Computed values

AlAsGaIn₂P₃ in Amm2, #38 / LDA / me* 0.09 m_0